DFT results

At the SCAN+rVV10 level, rhombohedral graphite (C) (R-3m) (+1.2% uniaxial strain along [1-100]) shows an E(ε) − E(0) of 4.107 meV atom⁻¹ and an applied uniaxial stress (σ > 0 for tension) of 12.61 GPa.